First-principles data

Q: What does r2SCAN give for the (100) surface of Ta5Mn in P4/mmm (ending in 3 Ta over Ta2Mn and, on the other side, ending in Ta2Mn over 3 Ta)?
A: The averaged surface energy E_surf is 2.99 J/m2 and the isotropic part of the mean tensile surface stress is 2.5 N/m.

Task: estimate the r2SCAN result for the (101̄1) face of Sc2 Se1 Te1 in No. 160 (terminated by Te over Sc and, on the other side, terminated by Se over Sc).
Answer: averaged surface energy E_surf 0.83 J/m2 and isotropic part of the mean tensile surface stress 0.6 N/m

Q: What does r2SCAN give for the (0 0 1) face of Mg2 Rh3 Zn1 in No. 65 (terminated by Mg₂Zn over 3 Rh and, on the other side, terminated by 3 Rh over Mg₂Zn)?
A: The averaged surface energy E_surf is 1.94 J/m2 and the isotropic part of the mean tensile surface stress is 0.9 N/m.

Task: estimate the r2SCAN result for the (1 1 1) face of FeSi-type osmium monosilicide in No. 198 (terminated by Os over 3 Si and, on the other side, terminated by Si over 3 Os).
Answer: averaged surface energy E_surf 2.53 J/m2 and isotropic part of the mean tensile surface stress 2.4 N/m

Q: What does r2SCAN give for the (101̄1) face of Li1 Rh1 in No. 187 (terminated by Li over Rh and, on the other side, terminated by Rh over Li)?
A: The averaged surface energy E_surf is 1.50 J/m2 and the isotropic part of the mean tensile surface stress is 1.1 N/m.

Q: What does r2SCAN give for the (0 0 1) face of Al45 V7 in No. 12 (terminated by VAl₆ over Al and, on the other side, terminated by Al over 2 Al and 3 Al)?
A: The averaged surface energy E_surf is 1.47 J/m2 and the isotropic part of the mean tensile surface stress is 1.6 N/m.

Q: What does r2SCAN+rVV10 give for the (0 0 1) face of Ge2 S3 Sb1 in No. 11 (terminated by Ge over S and, on the other side, terminated by S over Sb)?
A: The averaged surface energy E_surf is 0.24 J/m2 and the isotropic part of the mean tensile surface stress is 0.1 N/m.

Q: What does r2SCAN give for the (0001) face of Ca1 Ir2 O6 in No. 162 (terminated by 3 O over 2 Ir and, on the other side, terminated by Ca over 3 O)?
A: The averaged surface energy E_surf is 0.92 J/m2 and the isotropic part of the mean tensile surface stress is -3.3 N/m.

Task: estimate the r2SCAN result for the (0 1 1) face of Ir1 Pt1 Si4 Y2 in No. 38 (terminated by Y over Si and Ir and, on the other side, terminated by Y over Si and Pt).
Answer: averaged surface energy E_surf 1.52 J/m2 and isotropic part of the mean tensile surface stress 2.1 N/m

Q: What does r2SCAN+rVV10 give for the (1 0 0) face of Ba4 Se3 Si2 Te5 in No. 1 (terminated by Se (out of TeSe) over Ba₂SiTe₂ and 2 Se and, on the other side, terminated by Te (out of TeSe) over Ba₂SiTe₂)?
A: The averaged surface energy E_surf is 0.40 J/m2 and the isotropic part of the mean tensile surface stress is 0.2 N/m.

Q: What does r2SCAN+rVV10 give for the (1 0 1) face of Cd2 Hg1 Te3 in No. 9 (terminated by Cd2 Hg1 Te3 over Cd2 Hg1 Te3)?
A: The averaged surface energy E_surf is 0.33 J/m2 and the isotropic part of the mean tensile surface stress is 0.3 N/m.

Task: estimate the r2SCAN result for the (001) surface of Ca2TiNbO6 in P21/m (ending in 2 O over Ca).
Answer: averaged surface energy E_surf 1.36 J/m2 and isotropic part of the mean tensile surface stress 0.7 N/m